formula & symmetry & case & functional & remark & result \\
\hline
CuPt-ordered GaP₀.₅As₀.₅ & - & +0.5% isotropic strain within the (0001) plane & GFN1-xTB (tight binding) & - & strain energy 0.450 meV per atom; mean in-plane stress (negative in compression) 0.639 GPa \\
A15 Nb₃Sn & #223 & -1% uniaxial strain parallel to [111] & DFT (r2SCAN) & without LO-TO splitting & highest Γ-point phonon frequency 205 cm^-1 \\
Cd₄HgSeTe₄ & #82 & -1.2% uniaxial strain parallel to [110] & DFT (r2SCAN) & without LO-TO splitting & highest Γ-point phonon frequency 172 cm^-1 \\
Pd5Pt3Si4 & I-42m & - & DFT (r2SCAN) & - & formation energy per atom -0.70 eV atom⁻¹ \\